First-principles data

Cd2Mn2SeTe3 [Cm, No. 8], biaxially strained by +4.5% in the (001) plane by GGA-PBEsol → largest spin moment on one atom 4.182 μB, energy relative to the unstrained cell 17.55 meV/atom, mean in-plane stress, positive in tension 2.067 GPa
Co2PtAl2 [I4/mmm] by GGA-PBEsol → density of states within about 0.2 eV of the Fermi level 0.829 states/eV per atom, spin polarisation near the Fermi level -61.39 %, largest spin moment on one atom 1.406 μB
Ag5CuSn2 [Pmm2, No. 25], +2.4% uniaxial strain parallel to [100] by PET-MAD-S 1.6 (machine-learned potential) → volume 18.2 Å³/atom
21R-SiC [R3m] by GGA-PBE → density 3.172 g/cm³, mean distance to the nearest neighbour 1.895 Å, lattice constant a 3.095 Å, lattice constant c 53.14 Å, shortest distance from Si to another atom 1.894 Å; vs experiment: a = 3.073, c = 52.78 Å (21R (ccchcch stacking), hexagonal axes); SiC (phase not stated): density = 3.2 g/cm³ (fiber)
Nb3Co3Ge2Si [P-62m, No. 189], biaxially strained by -3% in the (10-10) plane by GGA-PBE → net moment 0.00 μB/atom
La2S2Te [I4/mmm, No. 139], 6 GPa by HSE06@PBE → calculated band gap 1.69 eV
Lu2YAlO6 [I4/m, No. 87] by GGA-PBEsol → density 7.911 g/cm³, mean distance to the nearest neighbour 1.983 Å, lattice constant a 5.517 Å, lattice constant c 7.750 Å, mean distance from the Y site to its 6 nearest neighbours 2.159 Å
NaAuBr2 [R-3m], at 2 GPa by r²SCAN → volume 23.8 Å³/atom
ordered Ge0.125Si0.875C [P3m1, No. 156], +1% uniaxial strain parallel to [0001] by r²SCAN → lattice constant a 3.094 Å, lattice constant c 20.48 Å, density 3.572 g/cm³, mean distance to the nearest neighbour 1.896 Å, shortest distance from Ge to its first shell of neighbours 1.926 Å, longest distance from Ge to its first shell of neighbours 2.008 Å
Cu2InAlO4 [P2/m], -2.4% biaxial strain in the (001) plane, other dimensions held by MACE-MPA-0 (machine-learned potential) → energy relative to the unstrained cell 13.76 meV/atom, mean in-plane stress, positive in tension -7.910 GPa
Mg4GeSiO8 [P3m1, No. 156] by MS2 → mean electron mass 0.40 m_e
GaAlSeO6 [P-42_1m, No. 113] by GGA-PBE → elastic constant C13 126.6 GPa, elastic constant C33 447.4 GPa, elastic constant C44 117.3 GPa